Simulation summary

transition-state theory on optB88-vdW//r²SCAN+rVV10 predicts that the reaction Ru(EtCp)2 → Ru(EtCp)* + EtCp* (Ru(EtCp)2 = bis(ethylcyclopentadienyl)ruthenium) at a full inhibitor layer of 1,2-ethanedithiol (bound by ethanedithiol → C2H5S2* + ½ H2; 6.1 per nm²), less one molecule per cell, on bare (111) face of copper (1.48 nm² cell, gas at 10 Pa) (remark: not checked against measurements; a surface atom is drawn up, over an unknown barrier; from a constrained structure, not a true saddle; the final products' energy is unknown; the reference layer relaxed to a lower form; with estimated vibrations) has a log10 of the net rate per site in s⁻¹, ignoring competing reactions (150 °C) of -27.3, a log10 of the net rate per site in s⁻¹, ignoring competing reactions (250 °C) of -22.2 and a log10 of the net rate per site in s⁻¹, ignoring competing reactions (350 °C) of -18.7.
rev-vdW-DF2//r²SCAN+rVV10 predicts that the reaction O-H* + Ru(EtCp)2 → O-Ru(EtCp)* + EtCpH (Ru(EtCp)2 = bis(ethylcyclopentadienyl)ruthenium) at a full inhibitor layer of aniline (bound by aniline + OH* → C6H6N* + H2O; 3.3 per nm²) on hydroxylated hexagonal La2O3(0001), with 10.0 OH per nm² (1.20 nm² cell) (remark: not checked against measurements; from a constrained structure, not a true saddle; the slab has a lower form; the surface has many forms, and lower ones may exist) has a transition-state energy (relative to the separated reactants) of 5.01 eV, an activation barrier (from the adsorbed state) of 5.71 eV and a shift of the transition-state energy by the inhibitor (inhibited less uninhibited surface, each at its best site) of 3.56 eV.
r²SCAN+rVV10 gives dichlorobis(cyclopentadienyl)hafnium adsorbed on bare (0001) face of cobalt (0.84 nm² cell) (remark: crowded by its periodic images; the adsorbed molecule has a nearly broken bond) a change in the cell's dipole moment on adsorption (positive if its positive end points outward) of 0.72 e Å, a change in work function on adsorption of -1.56 eV, a zero-point correction to the adsorption energy of -0.13 eV and a harmonic entropy of adsorption (250 °C, 1 bar) of -196 J/(mol K).
transition-state theory on ωB97M-V//r²SCAN+rVV10 gives the reaction O-H* + SiMe2(nOct)(NMe2) → O-SiMe2(nOct)* + HNMe2 (SiMe2(nOct)(NMe2) = (dimethylamino)dimethyl(octyl)silane) on amorphous HfO2 with 6.7 OH/nm² (2.39 nm² cell, gas at 10 Pa) (remark: r2SCAN+rVV10 missed its lab check on sticking probabilities; a lower path may exist; includes a rearrangement of the surface; one patch of a glass that a learned potential made) a log10 of the net rate per site in s⁻¹, ignoring competing reactions (150 °C) of -9.2, a log10 of the net rate per site in s⁻¹, ignoring competing reactions (250 °C) of -5.5, a log10 of the net rate per site in s⁻¹, ignoring competing reactions (350 °C) of -4.5 and a log10 of the net rate per site in s⁻¹, ignoring competing reactions (450 °C) of -4.7.
transition-state theory on optB88-vdW//r²SCAN+rVV10 gives the reaction Ge-H* + MoCl5 → Ge-MoCl4* + HCl on germanium (100) surface, 2×1 dimer reconstruction, with one hydrogen atom on each dimer atom (1.28 nm² cell, gas at 10 Pa) (remark: r2SCAN+rVV10 missed its lab check on sticking probabilities) a log10 of the reverse rate constant in s⁻¹ (250 °C) of 9.0 and a log10 of the reaction probability per collision (250 °C) of -0.1.
r²SCAN+rVV10 predicts that the reaction O-[C3H9Si]* + MoCl5 → O-MoCl4* + [C3H9Si]Cl at a full inhibitor layer of (dimethylamino)trimethylsilane (bound by SiMe3(NMe2) + H* → SiC3H9* + C2H7N; 2.5 per nm²), less one molecule per cell, on α-cristobalite SiO2(101) with 4.9 single silanols per nm² (1.63 nm² cell) (remark: an unconfirmed saddle) has a reacting Si-Cl distance at the transition state of 3.08 Å, a reacting Mo-O distance at the transition state of 2.08 Å, a reacting Si-O distance at the transition state of 2.32 Å and a reacting Mo-Cl distance at the transition state of 2.34 Å.
optB88-vdW//r²SCAN+rVV10 gives the reaction Ru(tmm)(CO)3 → Ru(tmm)(CO)2* + CO* (Ru(tmm)(CO)3 = tricarbonyl(trimethylenemethane)ruthenium) at a full inhibitor layer of butanoic acid (bound by nPrCOOH → C4H7O2* + ½ H2; 6.3 per nm²) on bare (0001) face of ruthenium (1.57 nm² cell) (remark: not checked against measurements; a surface atom is drawn up, over an unknown barrier; the inhibitors move aside, over an unknown barrier; the top may be a constrained point on the way into the layer) a transition-state energy (relative to the separated reactants) of 6.34 eV and a shift of the transition-state energy by the inhibitor (inhibited less uninhibited surface, each at its best site) of 9.49 eV.
transition-state theory on optB88-vdW//r²SCAN+rVV10 gives (2,4-dimethylpentadienyl)(ethylcyclopentadienyl)ruthenium adsorbed on amorphous WO3 surface bearing 4.1 OH groups per square nanometer, a model of the native oxide on W metal (1.46 nm² cell) (remark: not checked against measurements; one patch of a glass that a learned potential made) a Arrhenius activation energy of molecular desorption (250 °C) of 1.07 eV, a log10 of the rate constant of molecular desorption in s⁻¹ (150 °C) of 5.6, a log10 of the rate constant of molecular desorption in s⁻¹ (250 °C) of 8.0, a log10 of the rate constant of molecular desorption in s⁻¹ (350 °C) of 9.7 and a log10 of the rate constant of molecular desorption in s⁻¹ (450 °C) of 10.9.